Calculated properties

Compound, Symmetry, Case, Theory, Remark, Highest-frequency Γ mode without LO–TO splitting [cm-1]
C4H10F4GeS2, P2_1/c, at 1.5 GPa, r2SCAN+D3(BJ), without LO-TO splitting, 3202
Hg3Se2Te, P31m, -, Stillinger-Weber (force field), without LO-TO splitting, 211
CdHgSSe, P3m1, -, PBEsol, without LO-TO splitting, 250
Ni3Pt2Fe3, P-4m2, -, SevenNet-l3i5 (machine-learned potential), without LO-TO splitting, 217
Ag2MgSiS2TeSe, Cc, -, PET-OMat-S (machine-learned potential), without LO-TO splitting, 562
TaSrO3, I4/mcm, -, SevenNet-l3i5 (machine-learned potential), without LO-TO splitting, 716
NaSrLaBr6, P3, -, PET-MAD-S 1.6 (machine-learned potential), without LO-TO splitting, 153
HgBe3S4, P-43m, -, PBEsol, without LO-TO splitting, 555